Simulation summary

| compound | symmetry | system | theory | remark | energy of formation [eV] |
|---|---|---|---|---|---|
| rhombohedral SnPbSSe | R3m, rhombohedral | neutral Se interstitial (Se_i), 28-atom cell, chemical potentials of the pure elements | PET-OMat-S (machine-learned potential) | - | 1.57 |
| trigonal Ga2InAsSb2 | P3m1, trigonal | neutral As-on-In antisite (AsIn), 24-atom cell, chemical potentials of the pure elements | PBEsol | - | 1.05 |
| Na3Li3Cl4I2 | P2/m | neutral Cl vacancy (site 1 of 2), 24-atom cell, from the pure elements | PBE | doubtful: it includes the strain energy of another functional's geometry | 4.50 |
| trigonal lithium indium telluride LiInTe2 | P3m1, trigonal | neutral Li-on-In antisite (LiIn), 36-atom cell, chemical potentials of the pure elements | PBE | - | 0.41 |